Formula	Symmetry	Functional	Result	experimental value
TiBiNaO4	P21/c	DFT (r2SCAN)	lightest principal electron mass 0.84 m_0; energy of the next band above the CBM at the same k-point, relative to the CBM 0.00 eV; closest approach in energy of the next band to the lowest conduction band in the vicinity of the CBM 0.00 eV; energy of the lowest opposite-spin conduction state above the conduction band minimum 0.00 eV; lowest hole effective mass in any crystal direction 0.84 m_0; VB1–VB2 splitting at the VBM 0.00 eV	-
TiO2	Pbcn	DFT (r2SCAN)	lightest principal electron mass 1.62 m_0; electron effective mass in the heaviest direction 1.95 m_0; energy of the next band above the CBM at the same k-point, relative to the CBM 0.03 eV; closest approach in energy of the next band to the lowest conduction band in the vicinity of the CBM 0.00 eV; energy of the lowest opposite-spin conduction state above the conduction band minimum 0.00 eV; lowest hole effective mass in any crystal direction 2.74 m_0	TiO2 (anatase, I41/amd): electron mass = 1 m_e (smallest effective mass, slightly oxygen-deficient), hole mass = 0.8 m_e (298 K)
ordered ZnSn0.5Si0.5P2	I-4	DFT (r2SCAN)	lightest principal electron mass 0.39 m_0; electron effective mass in the heaviest direction 0.59 m_0; energy of the next band above the CBM at the same k-point, relative to the CBM 0.30 eV; closest approach in energy of the next band to the lowest conduction band in the vicinity of the CBM 0.20 eV; energy of the lowest opposite-spin conduction state above the conduction band minimum 0.00 eV; lowest hole effective mass in any crystal direction 0.45 m_0	-
PbBaS2	P21/c	r²SCAN+rVV10	lightest principal electron mass 0.16 m_0; electron effective mass in the heaviest direction 0.83 m_0; energy of the next band above the CBM at the same k-point, relative to the CBM 0.26 eV; closest approach in energy of the next band to the lowest conduction band in the vicinity of the CBM 0.00 eV; energy of the lowest opposite-spin conduction state above the conduction band minimum 0.00 eV; lowest hole effective mass in any crystal direction 0.39 m_0	-
ordered BaGe1.5Si0.5O5	P21	a calculation of effective masses (r²SCAN on HSE06's structure, without spin-orbit coupling)	lightest principal electron mass 0.49 m_0; electron effective mass in the heaviest direction 0.53 m_0; m*_DOS,e 0.49 m_0; energy of the next band above the CBM at the same k-point, relative to the CBM 0.85 eV; closest approach in energy of the next band to the lowest conduction band in the vicinity of the CBM 0.59 eV; energy of the lowest opposite-spin conduction state above the conduction band minimum 0.00 eV	-
ordered Cd0.5Zn0.5Se0.5S0.5	P222	DFT (r2SCAN)	lightest principal electron mass 0.14 m_0; electron effective mass in the heaviest direction 0.15 m_0; energy of the next band above the CBM at the same k-point, relative to the CBM 1.93 eV; closest approach in energy of the next band to the lowest conduction band in the vicinity of the CBM 1.80 eV; energy of the lowest opposite-spin conduction state above the conduction band minimum 0.00 eV; lowest hole effective mass in any crystal direction 0.61 m_0	-